Q: What does detailed balance with unit sticking on rev-vdW-DF2 give for MoO2I2* on Mo(110) (remark: this method missed its lab check on binding energies)?
A: The log10 of the desorption rate constant in s⁻¹ (200 °C) is -47.5, the log10 of the desorption rate constant in s⁻¹ (300 °C) is -36.0 and the log10 of the desorption rate constant in s⁻¹ (400 °C) is -27.9.